Simulation summary

crystal & system & theory & cubic anharmonicity of the forces at classical thermal amplitudes as a percentage of the harmonic term & percentage contribution of four-phonon processes to the scattering of heat-carrying phonons & coherence contribution to lattice thermal conductivity in percent \\
\hline
orthorhombic perovskite ScYO3 & T = 300 K & r²SCAN & 14 & 14 & 16 \\